First-principles data

When neutral Hf_In in HfNbIn [I4mm, no. 107] (27 atoms per supercell) is calculated with r²SCAN, the maximum displacement of a host atom from its unrelaxed position is 0.124 Å.
When a neutral Ti interstitial in Ti5Al2N3 [R-3m] (40-atom cell) is calculated with r²SCAN, the maximum displacement of a host atom from its unrelaxed position is 1.715 Å.
When neutral Br_i in RbVOBr4 [C2, no. 5] (28 atoms per supercell) is calculated with r²SCAN+D3(BJ), the maximum displacement of a host atom from its unrelaxed position is 1.902 Å.
We ran r²SCAN on a neutral Mo-on-Ta antisite (site 2 of 2) in Ta4Mo3 [R-3m] (28-atom cell) and found that its maximum displacement of a host atom from its unrelaxed position is 0.033 Å.
When neutral Sc_i in Ca4Y3ScTe8 [R-3m, no. 166] (32 atoms per supercell) is calculated with r²SCAN, the maximum displacement of a host atom from its unrelaxed position is 1.327 Å.
We ran r²SCAN on a neutral He interstitial in Fr2Se3 [Cc] (30-atom cell) and found that its maximum displacement of a host atom from its unrelaxed position is 0.196 Å.
When a neutral H interstitial in Na2LiIrCl6 [R3] (40-atom cell) is calculated with r²SCAN, the maximum displacement of a host atom from its unrelaxed position is 0.854 Å.
We ran r²SCAN+D3(BJ) on neutral Cu_i in Hf2TiTe6 [R-3, no. 148] (36 atoms per supercell) and found that its maximum displacement of a host atom from its unrelaxed position is 0.054 Å.
We ran r²SCAN on neutral Vac_F (next to 1 Cr) in Ag2CrGaF8 [Cmmm, no. 65] (24 atoms per supercell) and found that its maximum displacement of a host atom from its unrelaxed position is 0.272 Å.
When neutral H_i in BaZrGeO5 [C2/c, no. 15] (32 atoms per supercell) is calculated with r²SCAN, the maximum displacement of a host atom from its unrelaxed position is 0.365 Å.
We ran r²SCAN on neutral H_i in TlMnSbI6 [P312, no. 149] (27 atoms per supercell) and found that its maximum displacement of a host atom from its unrelaxed position is 0.703 Å.
We ran r²SCAN on a neutral H interstitial in TiV2Cr [P4/mmm] (32-atom cell) and found that its maximum displacement of a host atom from its unrelaxed position is 0.042 Å.
When neutral H_i in fluorite PuO2 (24 atoms per supercell) is calculated with GGA-PBEsol, the maximum displacement of a host atom from its unrelaxed position is 0.165 Å.
We ran GGA-PBEsol on neutral Vac_U in rhombohedral UCaO4 (24 atoms per supercell) and found that its maximum displacement of a host atom from its unrelaxed position is 0.255 Å.
When neutral S_i in KTaS5 [P21/c, no. 14] (56 atoms per supercell) is calculated with r²SCAN, the maximum displacement of a host atom from its unrelaxed position is 1.542 Å.
When neutral N_i in HfGe2Si3N8 [R-3m, no. 166] (28 atoms per supercell) is calculated with HSE06, the maximum displacement of a host atom from its unrelaxed position is 0.520 Å.
We ran r²SCAN+D3(BJ) on neutral O_i in BiSbSe3 [Pmn21, no. 31] (40 atoms per supercell) and found that its maximum displacement of a host atom from its unrelaxed position is 0.497 Å.
We ran r²SCAN on a neutral Mg interstitial in Mg2La3Ga9 [C2/m] (28-atom cell) and found that its maximum displacement of a host atom from its unrelaxed position is 2.117 Å.
When neutral La_i in LaCoPoO6 [P312, no. 149] (27 atoms per supercell) is calculated with r²SCAN, the maximum displacement of a host atom from its unrelaxed position is 0.473 Å.
When neutral La_i in LaTa3O9 [Pnma, no. 62] (52 atoms per supercell) is calculated with r²SCAN, the maximum displacement of a host atom from its unrelaxed position is 0.958 Å.
We ran r²SCAN on neutral Cu_i in RbK3Cd2Sn2 [Pm, no. 6] (32 atoms per supercell) and found that its maximum displacement of a host atom from its unrelaxed position is 0.317 Å.
We ran r²SCAN on neutral H_i in Nb3WO6 [P1, no. 1] (30 atoms per supercell) (remark: doubtful: the cells may differ in a second way, such as a distortion that only some of them made, so their differences needn't come from the stated change) and found that its maximum displacement of a host atom from its unrelaxed position is 0.428 Å.
When neutral Vac_Sn (site 2 of 2) in SnSi5 [P3m1, no. 156] (36 atoms per supercell) is calculated with r²SCAN, the maximum displacement of a host atom from its unrelaxed position is 2.274 Å.
We ran r²SCAN on neutral Pt_i in Ti3Pt4Si4 [C2/m, no. 12] (33 atoms per supercell) and found that its maximum displacement of a host atom from its unrelaxed position is 0.858 Å.
We ran r²SCAN on neutral Cu_i in ordered CdS0.5Te0.5 [R3m, no. 160] (48 atoms per supercell) and found that its maximum displacement of a host atom from its unrelaxed position is 0.125 Å.
We ran r²SCAN on a neutral Te interstitial in Sc7As2Te2 [Imm2] (33-atom cell) (remark: doubtful: the result may have an error that comes from the set-up or the analysis) and found that its maximum displacement of a host atom from its unrelaxed position is 2.630 Å.
When a neutral Mg interstitial in Mg3MnN3 [P-3] (42-atom cell) is calculated with GGA-PBEsol, the maximum displacement of a host atom from its unrelaxed position is 0.357 Å.
When neutral Au_i in Sr2Au2Sb [C2/m, no. 12] (30 atoms per supercell) is calculated with r²SCAN, the maximum displacement of a host atom from its unrelaxed position is 0.957 Å.
When neutral Vac_O (next to 1 W) in h-WO3 [P63/mcm, no. 193] (24 atoms per supercell) is calculated with r²SCAN, the maximum displacement of a host atom from its unrelaxed position is 0.610 Å.
When a neutral O interstitial in Sr2Sc2O5 [C2/m] (36-atom cell) is calculated with HSE06, the maximum displacement of a host atom from its unrelaxed position is 0.311 Å.
When neutral Pt_i in LaPt3Cu2 [P6/mmm, no. 191] (36 atoms per supercell) is calculated with r²SCAN, the maximum displacement of a host atom from its unrelaxed position is 0.635 Å.
We ran r²SCAN on a neutral Zn interstitial in CdZn2Se3 [I-4m2] (30-atom cell) and found that its maximum displacement of a host atom from its unrelaxed position is 0.202 Å.